Simulation summary

formula & case & theory & remark & ¹⁷O QCC (C_Q) [MHz] \\
\hline
amorphous-phase InGaZnO$_4$ & O atom (bonded to 1 In, 1 Ga and 2 Zn; 2.65 Å from the defect) at an O vacancy (charge 0; the missing O was bonded to 1 In, 1 Ga and 2 Zn; nearest metals In at 1.7 Å, Ga at 1.7 Å, Zn at 2.4 Å, Zn at 2.8 Å and In at 3.6 Å) & LAK on r²SCAN geometries & such values missed their lab check; a learned potential made the glass; the sign means little, as η is near 1 & -2.76 \\